We ran PBEsol on orthorhombic Rh2Si [No. 62] (Co2Si-type cell with c > a > b, [100] shear loading on (010), otherwise stress-free) (remark: not checked against measurements) and found that its shear strain (engineering) at peak stress is 13.4 %.